Computed values

1. RbHoS2 (R-3m), electrons: r2SCAN + spin-orbit coupling Seebeck coefficient at 600 K and a carrier concentration of 1e+18 cm⁻³ -621 uV/K, Seebeck coefficient at 600 K and a carrier concentration of 1e+19 cm⁻³ -423 uV/K, Seebeck coefficient at 600 K and a carrier concentration of 1e+20 cm⁻³ -231 uV/K, Seebeck coefficient at 600 K and a carrier concentration of 1e+21 cm⁻³ -81 uV/K
2. K2NaCuF6 (Fm-3m): r2SCAN meta-GGA frequency-pressure slope of the highest phonon mode 10.5 cm-1/GPa, mode Grüneisen parameter γ of the highest optical phonon 1.04, minimum Grüneisen coefficient of vibrational modes with wavenumbers of at least 50 cm-1 0.51, bulk modulus (K) 52 GPa
3. NASICON Na₄Zr₂Si₃O₁₂: r2SCAN meta-GGA wavenumber of the highest-lying longitudinal polar phonon 1104 cm-1
4. tetragonal CaV₄O₉ (P4/n), O 1s photoelectron line: HSE06 hybrid DFT binding energy relative to the valence band maximum 528.04 eV